formula	symmetry	case	functional	unit-cell edge length a [Å]	unit-cell edge length b [Å]	lattice parameter c [Å]	mean distance between the dopant and its 6 nearest neighbours [Å]	change in cell volume per atom [%]
MoSTe	Cm	Bi-for-Mo substitution (next to 1 S and 5 Te), 25% Bi doping	r2SCAN+D3(BJ)	30.08	3.285	5.835	2.961	7.545